Simulation summary

compound, space group, case, experiment, method, remark, result
HfTaC2, R-3m, -, -, "r2SCAN, at 300 K with vibrations", -, volume at 300 K with vibrations by r2SCAN 11.82 Å³ per atom
Hf2ZrSnN, Cmcm, He(i) defect, -, r²SCAN, in a cell of 20 atoms, binding energy of one added He atom -3.03 eV; volume that one added He atom takes up 6.4 Å³
Li2Mn2C12O12·2H2O, P21/c, -, -, r²SCAN, -, shear modulus 18 GPa; Young's modulus 47 GPa
CaWO4, I41/a, (001) surface, -, r²SCAN, -, adsorption energy of whole H2 in r2SCAN -0.11 eV
AgHg2AlTe4, I-42m, -, -, r²SCAN, -, volume 33.0 Å³ per atom
Mg15PdHf8O32, P1, (2-11) face, -, r²SCAN, -, surface energy 0.97 J/m²
monoclinic RbTaO3, C2/m, -, -, HSE06, -, calculated band gap 5.16 eV
ordered MgGeAs1.5P0.5, C2, (310) face, -, r2SCAN+rVV10, -, surface energy 0.89 J/m²
ZnAl2O4 spinel, Fd-3m, -, "density = 4.62 g/cm³ (gahnite, 298 K)", r2SCAN+rVV10, -, density 4.65 g/cm³; energy above competing phases -66 meV/atom; cohesive energy 5.88 eV/atom
CdIn2GeN4, Pmn21, -, -, "derived from HSE06, and from the study of doping limits (r2SCAN, against HSE06's band edges)", -, span between the two doping limits 0.87 eV
AuGeTe, Pmn21, -, -, r²SCAN, -, bulk modulus 27 GPa
theta-Ni2Si, P63/mmc, -, "Ni2Si (δ, orthorhombic, Pnma): formation enthalpy = -33.6 kcal/mol, or -0.486 eV/atom", r²SCAN, -, formation energy -0.48 eV per atom
AuCu3-type YIn3, Pm-3m, -, -, r²SCAN, -, formation energy -0.53 eV per atom
YRhGe, Pnma, (101) face, -, r²SCAN, "on (101), nearest to Y", barrier to splitting adsorbed H2 in r2SCAN 0.09 eV; transition-state energy for splitting H2 in r2SCAN -0.09 eV
Ag2MgSiS4, I-42m, -, -, r²SCAN, no self-trapped carrier was found, hole self-trapping energy 0.00 eV
CaAl2Ge2, P-3m1, (0001) face, -, the study of adsorption in HSE06 (starting from r2SCAN's structures), -, adsorption energy of O by HSE06 0.41 eV